DFT results

| compound | case | theory | remark | energy change on moving the solute from a substitutional site in bulk Mo to the most stable segregation site [eV] |
|---|---|---|---|---|
| Ca at the Σ9 (114)[1-10] symmetric tilt grain boundary in bcc Mo | one solute atom per 0.84 nm² | RPBE | the same calculation in r2SCAN missed its lab check | -2.42 |